Simulation summary

compound & space group & functional & net magnetization [μ_B/atom] \\
\hline
Be$_2$AlF$_7$ & R$\bar{3}$, no. 148 & r²SCAN & 0.00 \\